Compound  System  Theory  Remark  Bond length O-Si [Å]  Bond length O-C (to the adsorbate) [Å]
a-SiO₂ with OH coverage of 4.1 nm⁻²  surface O atom (bonded to Si, and to C of the adsorbate; 2.1 Å below the adsorbate-free surface's top heavy atom) beside reacted acetone (inserted into a surface Si-O bond), adsorption density 0.69 nm⁻²  r2SCAN+rVV10  one small patch, and a learned potential made the glass; the surface is metastable, as it has a lower form; other products may be lower  1.62  1.42